First-principles data

formula  symmetry  system  method  remark  maximum zone-center phonon frequency (no LO-TO splitting) [1/cm]
CoNiCuAl2  P3m1, trigonal  under +4.5% shear between [0001] and [1-100]  PET-OMat-S (machine-learned potential)  without LO-TO splitting  398
CrB-type MoB  -  biaxially strained by +3.6% in the (100) plane  PBEsol  without LO-TO splitting  620
HfRuCoGa  F-43m, cubic  -  MACE-MPA-0 (machine-learned potential)  without LO-TO splitting  205
Mg3SnSe4  P4/mmm, tetragonal  at the lattice parameters of Mg3SnS4  r2SCAN  without LO-TO splitting  327
Pd4Au  Immm  -  HSE06  without LO-TO splitting  205
Ti2TaW5  C2/m, monoclinic  +4.5% biaxial strain in (001), no Poisson relaxation  PET-OMAD-S (machine-learned potential)  without LO-TO splitting  263
ordered Mg0.5Zn0.5Se  Pmn2_1, orthorhombic  -  r2SCAN  without LO-TO splitting  315
Nb2Ge3  I4/mmm  -  PET-OMat-S (machine-learned potential)  without LO-TO splitting  202
ordered Mg0.8Zn0.2S  R3m, rhombohedral  -  r2SCAN  without LO-TO splitting  419
AgPS3  Immm, orthorhombic  -  PBEsol  without LO-TO splitting  616
MgHg5Se4Te2  P3m1, trigonal  biaxially strained by -2% in the (0001) plane  r2SCAN  without LO-TO splitting  259
Al3BN2P2  P-4m2, tetragonal  -  LDA  without LO-TO splitting  734
Sc3TiBi2P2  P3m1  -  SevenNet-l3i5 (machine-learned potential)  without LO-TO splitting  336
W3Si4  I4/mmm  +1.12% shear strain between [110] and [001]  r2SCAN  without LO-TO splitting  443
MgZr3N  Pmmm, orthorhombic  -  MACE-MPA-0 (machine-learned potential)  without LO-TO splitting  456
LuTaGe4  Amm2  -  PET-OMAD-S (machine-learned potential)  without LO-TO splitting  236